Formula  Symmetry  Method  Density of states within about 0.2 eV of the Fermi level [states/eV per atom]  Mean Fermi velocity [10⁵ m/s]
MgCdGa  I-4m2  PBEsol  0.429  11.12